DFT results

Crystal & Space group & System & Functional & Remark & Result \\
\hline
hexagonal boron nitride & P6$_3$/mmc & diffusion of interstitial He, q=0 & HSE06 hybrid DFT & - & E$_m$ in the (0 0 1) plane 0.27 eV \\
beta-gallium oxide & - & Sn at the Ga position complexed with an O self-interstitial (Sn$_\text{Ga}$–O$_\text{i}$) & r2SCAN meta-GGA & - & pairing energy for (Sn$_\text{Ga}$–O$_\text{i}$)[+2] formed from Sn$_\text{Ga}$[+1] + O$_\text{i}$[+1] (positive = bound) -0.42 eV; pairing energy for (Sn$_\text{Ga}$–O$_\text{i}$)[-1] formed from Sn$_\text{Ga}$[+1] + O$_\text{i}$[-2] (positive = bound) 1.27 eV \\
(20$\bar{1}$)-oriented InSb$_2$S$_4$F surface & C2/m & S termination above Sb, from the bulk band edges & r²SCAN+rVV10 & - & ionization potential 5.43 eV \\
monazite-type BiPO4 & P21/c & Mg on Bi's site, in the growth that favours it most & r²SCAN with HSE06 band edges & further charges may be stable & E$_{form}$ at the VBM (q = 0) 2.49 eV; E$_{form}$ at the VBM (q = -1) 3.51 eV \\
Sr$_4$Se$_3$S & P4/mmm & Ho at the Sr position (Ho$_\text{Sr}$), 1a site (0, 0, 0), most favorable growth conditions for the defect & r²SCAN+rVV10 with HSE06 band edges & further charges may be stable & E$_{form}$ at the VBM (q = +1) -2.16 eV \\
(100)-oriented Sc$_6$CN$_2$ surface & C2/m & ScN termination above Sc & r2SCAN meta-GGA & - & scalar surface stress ½ Tr f (positive if tensile) 1.6 N/m \\
Cd$_{0.107}$Mg$_{0.893}$SiAs$_2$ & I$\bar{4}$2d & configurationally random alloy & HSE06 hybrid DFT & - & theoretical bandgap energy 1.80 eV \\
(110)-oriented Zn$_2$Si$_2$As$_3$P surface & C2 & half a plane of Zn termination above As, from the bulk band edges & r2SCAN meta-GGA & - & E$_{vac}$ − E$_{CBM}$ 3.87 eV \\
Mg4Nb2O9 & P-3c1 & Nb on Mg's site, site 4d at 1/3 2/3 0.31 & HSE06 hybrid DFT & - & acceptor ionization energy (0/-1) 4.43 eV; (0/-1) defect level below the bottom of the conduction band 0.85 eV; (-1/-2) defect level above the top of the valence band 5.07 eV; (-1/-2) defect level below the bottom of the conduction band 0.21 eV \\
(100)-oriented zirconium germanate surface & I4$_1$/amd & O termination above ZrGeO$_2$, from the bulk band edges & HSE06 hybrid DFT & - & E$_{vac}$ − E$_{CBM}$ 2.64 eV \\
(110)-oriented Ti$_4$CoBi$_2$ surface & I4/mcm & 2 Bi termination above 2 Ti & r2SCAN meta-GGA & - & work function Φ 4.46 eV \\
15R-zinc sulfide & - & vacancy on the S sublattice (V$_\text{S}$), at (0, 0, 0.58), Wyckoff 3a & r²SCAN with HSE06 band edges & - & E$_{ZPL}$ (hole capture, initial charge +1) 2.00 eV; reorganization energy for hole capture by the q = +1 defect 1.19 eV; average phonon energy for hole capture in charge state +1 17 meV; S (Huang–Rhys, lower bound) for h⁺ capture at q = +1 70.0; classical barrier height E$_b$ for nonradiative h⁺ capture at q = +1 0.14 eV; PL peak position for radiative hole capture by the +1 charge state 0.81 eV \\